Calculated properties

At the DFT-HSE06 level, a vacant O site with 2 N occupying 2 adjacent O sites, near the amorphous ZrO2/amorphous Al2O3 interface (0.1 Å from interface 1 on the amorphous Al2O3 side) (remark: one site in one model; a metastable level; involves a charge at which two N have bonded as N2 or its anion; a nearby site is lower; a lower state of another sort isn't counted; includes a wider rearrangement of the stack; an unsure charge correction; this method missed its lab check) shows a trap energy E_T − E_V for the +6/+5 transition, with respect to the a-ZrO2 valence band of 2.21 eV.
At the DFT-r2SCAN level, O vacancy in the vicinity of the a-SiO2/a-ZrO2 interface (1.2 Å from interface 1 on the amorphous ZrO2 side) (remark: one site in one model; the glass itself may hold the carrier; the defect moves or rebonds away from this site; a lower structure may be missing; the same calculation in HSE06 missed its lab check) shows a trap energy E_T − E_V for the +2/0 transition, with respect to the a-ZrO2 valence band of 3.70 eV.